[RPBE] lone Sn adatom at a square-microfaceted A step on Hf(0001) (remark: the slab's magnetism may be an artefact): step attachment energy at the ascending step edge, relative to the terrace (negative if bound to the step) = -0.555 eV
[HSE06 on r²SCAN+rVV10 geometries] polar orthorhombic (Pca21) Hf0.25Zr0.75O2 with Ca on 6.25% of the cation sites and compensating vacancies on 3.12% of the O sites, unstressed, a single quasi-random Zr23Hf7Ca2O62 supercell, uniform P reversal in which polar and spacer layers trade places: calculated energy band gap (at the transition state) = 5.2 eV
[r²SCAN+rVV10] adsorbate-free Rh (111) facet, surface Rh atom (bonded to H and 9 Rh, and to C of the adsorbate; 0.1 Å above the adsorbate-free surface's top heavy atom) beside the adsorbed product of the step NMe2* → MeN=CH2* + H* (earlier: NMe2 is adsorbed alone), coverage = 1.01/nm2 (remark: the product may have lower forms): Rh-H bond distance = 1.79 Å, shortest Rh-Rh bond distance = 2.69 Å, longest Rh–Rh bond length = 2.78 Å, substrate–adsorbate bond distance d(Rh–C) = 2.06 Å
[r²SCAN+rVV10] centrosymmetric tetragonal P42/nmc HfO2 with Se on 1.56% of the anion positions, unstrained Hf32O63Se supercell (remark: not checked against measurements; the tetragonal cell is distorted, and is tetragonal only on average): calculated energy band gap (counting any defect levels) = 3.9 eV
[PBEsol] polar orthorhombic (Pca21) HfO2 with Gd on 12.5% of the cation sites and compensating vacancies on 3.12% of the O sites, clamped to the polar phase's (001) plane at +2% biaxial strain, in its own lowest orientation, one quasi-random Hf28Gd4O62 cell (remark: not checked against measurements): shortest lattice parameter of the pseudocubic cell = 5.007 Å, b_pc (a_pc ≤ b_pc ≤ c_pc) = 5.165 Å, pseudocubic long-axis length = 5.355 Å
[HSE06//r²SCAN+rVV10] pristine (2×2) adatom–rest-atom Si(111) slab after HBr adsorption at 2.0 per nm², in-plane supercell area: 1.53 nm2 (remark: a rebuilt layer, which a real surface needn't reach; r2SCAN+rVV10 missed its lab check on level shifts): energy of the highest occupied electronic state in the slab's upper half, with the vacuum level at zero = -5.66 eV, CBM of the slab's upper half vs. vacuum = -4.05 eV
[PBEsol on HSE06 geometries] aluminum nitride, B_Al–Hf_Al pair, charge 0, spin 1/2, about C1 symmetry, nucleus: Al with 4 N at 1.87 to 1.89 Å, 3.06 Å from the atom with the most spin (remark: the isotropic part lacks core polarization): ²⁷Al isotropic hyperfine coupling constant = 45.1 MHz, b(²⁷Al) = (A_∥ − A_iso)/2 = -0.33 MHz
[PBE0-D3(BJ)//ωB97X-D3(BJ)] gas-phase dissociation SeMe(NHtBu) → Se(NHtBu) + CH3 (remark: not checked against measurements): BDE at 0 K = 2.22 eV
[LAK with a full core hole on r²SCAN geometries] indium zinc oxide (amorphous, 1 In per 5 Zn), O atom (neighbours Zn at 1.88 Å (which has 4 O), Zn at 1.93 Å (4 O), In at 2.07 Å (5 O); 3.32 Å from the defect) at an O vacancy (charge 0; the missing O was bonded to 3 In; nearest metals In at 1.8 Å, In at 1.9 Å, In at 2.3 Å, Zn at 3.1 Å and Zn at 3.2 Å), broadened by 1 eV, energy scale aligned to the experimental peak of ZnO (remark: not checked against measurements; a learned potential made the glass): peak absorption cross section at the oxygen K edge (1st peak out of 5) = 0.44 Mb, X-ray absorption cross-section σ at the 2nd of 5 O K-edge peaks = 0.79 Mb, photoabsorption cross-section σ at the 3rd of 5 O K-edge peaks = 0.68 Mb, maximum cross-section of the 4th of 5 peaks in the O K-edge absorption spectrum = 0.56 Mb, maximum cross-section of the 5th of 5 peaks in the O K-edge absorption spectrum = 0.46 Mb
[r²SCAN molecular dynamics] amorphous SiO2 with OSiMe3 and OH coverages of 2.1 and 2.1 nm⁻² respectively, recoil ejection of H from the surface, outward normal impulse on the hydrogen atom, bound to 1 surface oxygen atom and recessed 3.80 Å from the highest atom, recoil energy 8.55 eV, one trajectory in a 1.45 nm² cell at 0 K (remark: a learned potential made the glass): normal kinetic energy of the H atom at 1.36 fs = 7.42 eV, normal kinetic energy of the H atom at 2.89 fs = 4.96 eV, normal kinetic energy of the H atom at 4.75 fs = 3.03 eV, normal kinetic energy of the H atom at 6.94 fs = 2.20 eV, normal kinetic energy of the H atom at 9.31 fs = 1.83 eV, normal kinetic energy of the H atom at 12.18 fs = 1.68 eV
[rev-vdW-DF2] AlCl3 adsorbed on Al/Rh-terminated RhAl(110) precovered with 3.0 PF3 per nm², 1.01 nm² cell (remark: this method missed its lab check on clean surfaces; it may split as it lands): adsorption energy difference from the bare surface (positive if weaker) = 0.06 eV
[CCSD(T)//ωB97X-D3(BJ)] gaseous B(OH2), name: aquaboron (remark: not checked against measurements; the neutral has a lower form; this method's vertical and adiabatic electronic energies are in an impossible order, so at least one is poor): EA_ad (anion is a loosely bound fragment complex) = 5.70 eV
[LAK on r²SCAN geometries] gallium zinc oxide (amorphous, 5 Ga per 1 Zn), O atom (bonded to 4 Ga; 3.01 Å from the defect) at an O vacancy (charge 0; the missing O was bonded to 3 Ga; nearest metals Ga at 1.6 Å, Ga at 1.7 Å, Ga at 2.1 Å, Zn at 2.8 Å and Ga at 3.0 Å) (remark: such values missed their lab check; a learned potential made the glass): C_Q (e²qQ/h) of ¹⁷O = -1.86 MHz
[RPBE on r²SCAN+rVV10 geometries] (001)-oriented polar orthorhombic Hf0.5Zr0.5O2 (space group Pca2_1) between short-circuited oxygen-terminated RuO2(100) electrodes, 8 cation planes thick, ordered alloy, rutile RuO2 strained to fit the film, abrupt single-domain model, polarization counted from cubic fluorite, with 1/2 H added for each outermost cation at its top interface, polarized toward the top interface (remark: not checked against measurements; an electrode reconstructed; sensitive to spin): normal component of the electric field within the film (negative if directed against the polarisation) = -7.0 MV/cm
[LC-ωPBE-D3(BJ)/SMD//B3LYP-D4] aqueous Si–N hydrolysis (cluster: SiF3-N(CH3)SiH3, model for: SiCN, reagent: H2O, assisting species: H3PO4), associative attack at 1 molar etchant, with 3 more water molecules included explicitly (remark: this method missed its lab check; no saddle was found, so a constrained structure stands in for it): Gibbs energy change from the separated reactants to the fifth transition state (Si–N bond rupture) at 25 °C = 3.7 kJ mol⁻¹
[rev-vdW-DF2] Mo(110) slab with a single H-for-Mo substitution at 4.4 Å depth, including vacancy formation, with H sitting at the side of the vacancy: h_H above the clean-surface top atomic plane = -4.48 Å, displacement Δr of H from its nominal lattice site = 1.28 Å, nearest-neighbor H–Mo distance = 1.91 Å, atoms-in-molecules (AIM) charge of hydrogen = -0.36 e, maximum host-atom displacement = 0.09 Å
[PBE0-D3(BJ)//ωB97X-D3(BJ)] product complex of the gas-phase protolysis Ni(acac)2 + HI → Ni(acac)I + Hacac, triplet; Hacac: acetylacetone (enol), acac: acetylacetonate (remark: not checked against measurements; a ground state's spin is unsure): 298 K enthalpy referenced to the isolated reactants = -86.5 kJ mol⁻¹
[r²SCAN+rVV10] bare W(110), band of the skeletal bend at CH bonded to two C and two W (mixed with the skeletal bend at C bonded to two C, N and two W; one mode per cell) at the reacting site after the step aniline → NHPh* + H* (aniline dissociates at a bond to H), 1.1 nm² cell (remark: the product may have lower forms): participation of the named motion in the band = 19 %
[r²SCAN+rVV10//rev-vdW-DF2] the reaction TaH3Cp2(g) + 4 SiHCl3(g) + 13/6 H2(g) → TaSi2(s) + 10/3 CH3CCH(g) + 2 SiCl2(g) + 8 HCl(g) (remark: this method missed its lab check, putting depositions too far uphill): reaction energy without zero-point or thermal corrections = 14.07 eV, free energy change of the reaction at 200 °C, 1 bar of each gas = 8.97 eV, free energy change of the reaction at 300 °C, 1 bar of each gas = 7.94 eV, free energy change of the reaction at 400 °C, 1 bar of each gas = 6.91 eV
[r²SCAN+rVV10] one Cr atom on free-standing monolayer 1H-MoS2 with one S vacancy in the upper face, at 4% biaxial tension, where it lands from above (remark: this method missed its lab check): z (mid-plane of the sheet = 0) = 1.96 Å
[HSE06 ΔSCF on r²SCAN geometries] gallium zinc oxide (amorphous, 1 Ga per 1 Zn), Ga atom (with a share of the trapped electrons; neighbours O at 1.87, 1.93 and 1.98 Å; nearest metal Ga at 2.47 Å; 1.66 Å from the defect) at an O vacancy holding one H (charge -1; as H on metal; the missing O was bonded to 2 Ga and 2 Zn; nearest metals Ga at 1.1 Å, Ga at 1.7 Å, Zn at 2.3 Å, Zn at 2.4 Å and Zn at 3.5 Å) (remark: not checked against measurements; a learned potential made the glass; metals trap two of the electrons; without the cell's charged background, about 0.2 eV higher per unit of positive charge): Ga 2p chemical shift in binding energy, referenced to the average of all Ga sites in the defect-free film = -0.37 eV
[G0W0@ωB97X-D3(BJ)//ωB97X-D3(BJ)] gaseous B(iPr)3, name: triisopropylborane: ionisation energy of occupied level 13, counted from the highest, degenerate levels grouped = 19.7 eV
[DD-PBE0 on HSE06 geometries] sapphire (alumina), Ge_Al–Si_Al pair, charge -1, spin 1/2, about C3 symmetry, nucleus: O with 3 Al at 1.80 to 1.87 Å and 1 Ge at 2.04 Å, 2.04 Å from the atom with the most spin, mean of 3 alike (remark: this charge is never the stable one): isotropic ¹⁷O hyperfine constant A_iso = 7.88 MHz, anisotropic part b of the ¹⁷O hyperfine interaction (A∥ = a_iso + 2b) = -3.77 MHz, oxygen-17 quadrupole coupling constant (QCC) = -2.42 MHz, site spin magnetisation (Voronoi-cell integration) = 0.024 electrons
[HSE06 on r²SCAN geometries] amorphous In2O3, O atom (bonded to 3 In; 3.62 Å from the defect) at interstitial H (charge +1; as a hydroxyl; nearest metals In at 2.5 Å, In at 2.6 Å, In at 2.6 Å, In at 3.0 Å and In at 3.4 Å) (remark: such values missed their lab check; a learned potential made the glass): C_Q (e²qQ/h) of ¹⁷O = 5.13 MHz